Computed values

According to r2SCAN+D3(BJ), TiSe3 (#11) has a formation energy of -0.97 eV/atom.

According to RPA@r2SCAN, TeAsI (#156) has a formation energy of -0.18 eV/atom.

At the r2SCAN level, Mg2HgO3 (#166) shows a formation energy of -2.09 eV/atom.

At the AM05 level, CaPd2Ag4 (#139) (remark: doubtful: it includes the strain energy of another functional's geometry) shows a formation energy of -0.20 eV/atom.

At the revTPSS level, Sc2S (P-3m1) shows a formation energy of -1.30 eV/atom.

At the PBEsol level, Ga4N2PAs (#121) shows a formation energy of -0.19 eV/atom.

According to SOGGA11, Ca4NSbTe (#63) (remark: doubtful: it includes the strain energy of another functional's geometry) has a formation energy of -1.21 eV/atom.

According to PBEsol, CsSnTe2S (P1) has a formation energy of -0.56 eV/atom.

At the r2SCAN level, MgGeZn3O5 (Imm2) shows a formation energy of -1.61 eV/atom.

At the OFR2 level, PtPd2Si2 (#127) (remark: doubtful: it includes the strain energy of another functional's geometry) shows a formation energy of -0.49 eV/atom.

According to PET-OMat-S (machine-learned potential), MgPdGa (#187) has a formation energy of -0.57 eV/atom.

At the MS1 level, Ti6In2O (#225) shows a formation energy of -0.80 eV/atom.

At the optB88-vdW level, Mg3RuNi2In3 (#189) shows a formation energy of -0.07 eV/atom.

At the PBEsol level, Mg3Zn2Se2Te3 (#44) shows a formation energy of -0.74 eV/atom.

According to rVV10, Zr3SSe3Te2 (P3m1) has a formation energy of -1.21 eV/atom.

According to HSE06, Hg3Ag (#65) has a formation energy of 0.05 eV/atom.

According to rMS-RPBEl, IrGaO4 (#109) has a formation energy of -0.95 eV/atom.

At the LDA level, Ti4MoPd3 (P4/mmm) (remark: doubtful: it includes the strain energy of another functional's geometry) shows a formation energy of -0.44 eV/atom.

At the PBEsol level, AlIn3O6 (#146) shows a formation energy of -1.95 eV/atom.

At the r2SCAN level, Au2GaAlO4 (Pmma) shows a formation energy of -1.70 eV/atom.

At the r2SCAN level, CaCuSi2 (#194) shows a formation energy of -0.27 eV/atom.

At the r2SCAN level, GaAl4N5 (#82) shows a formation energy of -1.42 eV/atom.

At the PBEsol level, La2PdCu (#38) shows a formation energy of -0.44 eV/atom.

According to PBEsol, GaAl2PBi2 (#156) has a formation energy of 0.03 eV/atom.

According to PET-OMAD-S (machine-learned potential), Ti2InSb3 (P-4m2) has a formation energy of -0.31 eV/atom.

According to optB88-vdW, HfRu2Ga (#123) has a formation energy of -0.61 eV/atom.

At the BLYP level, WAu5 (#65) (remark: doubtful: it includes the strain energy of another functional's geometry) shows a formation energy of 0.44 eV/atom.

According to r2SCAN+SOC, Ta4ZnC2S (P-6m2) has a formation energy of -0.64 eV/atom.

According to r2SCAN, Hf2V3Cr (#166) has a formation energy of 0.03 eV/atom.

According to PET-OMat-S (machine-learned potential), CuSn (#191) has a formation energy of 0.04 eV/atom.

According to HSE06, FeIr2Cd3 (P4/mmm) (remark: not the ground state) has a formation energy of 0.20 eV/atom.

According to r2SCAN+rVV10, RbAg2AuS2 (C2/m) has a formation energy of -0.52 eV/atom.